DFT results

ordered CdSe0.5Te0.5 [P-3m1]
functional: r2SCAN meta-GGA
heat of formation: -0.50 eV/atom

PbHfCSn [Pmm2]
functional: DFT-LDA
heat of formation: 0.39 eV/atom